[GGA-PBEsol] HgZn₂SSe₂ (100) surface in I-4m2, tetragonal, 4.0 Å thick: surface energy = 0.28 J/m2
[GGA-PBEsol] VHfTaC3 in I4mm, (110) surface, 8.8 Å film: surface energy = 1.48 J/m2
[r²SCAN] MoCr in Pm-3m, (110) surface, 10.5 Å film: surface energy = 3.17 J/m2
[r2SCAN+rVV10] Ag2CdSiS3Se in Cm, (010) surface, 15.7 Å film: surface energy = 0.56 J/m2
[SevenNet-0 (machine-learned potential)] ScPt₂Zn (100) surface in I-4m2, tetragonal, 3.8 Å thick: surface energy = 1.31 J/m2
[r²SCAN] PdAgO₂ (001) surface in P2/m, monoclinic, 19.6 Å thick: surface energy = 1.05 J/m2
[r²SCAN] MgAgBi in F-43m, (110) surface, 21.1 Å film: surface energy = 0.55 J/m2
[r²SCAN] YAuAgAl (110) surface in F-43m, cubic, 9.5 Å thick: surface energy = 0.94 J/m2
[CHGNet 0.3.0 (machine-learned potential)] NbCo₂Ga (110) surface in Fm-3m, cubic, 4.2 Å thick: surface energy = 1.09 J/m2
[r2SCAN+rVV10] Sr2NiH5 in I4mm, (100) surface, 5.2 Å film: surface energy = 0.86 J/m2
[PET-MAD-S 1.6 (machine-learned potential)] CaMgCu in P21/c, (110) surface, 8.3 Å film: surface energy = 0.91 J/m2
[WC] CrAl₃ (0001) surface in P6₃/mmc, hexagonal, 4.5 Å thick (remark: doubtful: it includes the strain energy of another functional's geometry): surface energy = 1.32 J/m2
[GGA-PBEsol] SrPtCuAs2 in P4/nmm, (100) surface, 4.3 Å film: surface energy = 0.81 J/m2
[MEAM (force field)] MnFe3Co in Imm2, (010) surface, 5.2 Å film: surface energy = 2.19 J/m2
[r²SCAN] antifluorite Mg₂C (110) surface, 11.5 Å thick: surface energy = 1.49 J/m2
[GGA-PBEsol] Ba3Ga4Si2 in C2/m, (110) surface, 4.0 Å film: surface energy = 0.82 J/m2